Computed values

Crystal	Space group	Theory	Result
Pb2SSe	Pmm2	DFT-PBEsol	cell parameter a 4.247 Å; lattice parameter b 6.009 Å; length of lattice vector c 4.248 Å; ρ_calc 8.047 g/cc; average nearest-neighbour interatomic distance 2.986 Å
Ba4CrMo2O12	R-3m, no. 166	PBE+U	cell parameter a 5.724 Å; length of lattice vector c 28.00 Å